Simulation summary

With r2SCAN, we obtain for Hf1 Rh1 [No. 11] a mean density of states in a window of roughly ±0.4 eV centred on EF of 0.586 states/eV per atom and a maximum phonon frequency at Γ (simulation cell) of 196.6 1/cm.